Simulation summary

Formula & Space group & System & Theory & Result \\
\hline
ScInN₂ & R3m, No. 160 & - & PBEsol & C13 90.28 GPa; C33 228.2 GPa; C44 35.11 GPa; Poisson's ratio from the Hill-averaged bulk and shear moduli 0.354; longitudinal sound velocity vl (polycrystalline) 6.211 km/s; transverse elastic wave velocity in the polycrystal 2.954 km/s \\
CdZnSe₂ & P4̄m2, No. 115 & under 6 GPa & PET-OMat-S (machine-learned potential) & κl,avg (300 K) 4.644 W/m·K; κL (⊥ c, 300 K) 4.838 W/m·K; c-axis lattice thermal conductivity at room temperature 4.255 W/m·K; mean κ_lat of the monoisotopic crystal at room temperature 4.725 W/m·K \\